Calculated properties

Crystal, Space group, System, Method, Result
LaSeCl, No. 59, -, PET-OMat-S+D3(BJ) (machine-learned potential), volume 28.8 Å³ per atom
Fe₃Co₄Ge₂, No. 164, -, DFT-LDA, density of states within about 0.2 eV of the Fermi level 0.950 states/eV per atom; spin polarisation near the Fermi level -50.20 %; largest spin moment on one atom 2.626 μB
Sn₂SiSe₃S, No. 8, "ordered, space group Cm, 39% unlike pairs", GGA-PBEsol, volume 27.9 Å³ per atom
C₆H₃I₂NO₃, No. 2, -, HSE06+D3, calculated band gap 2.79 eV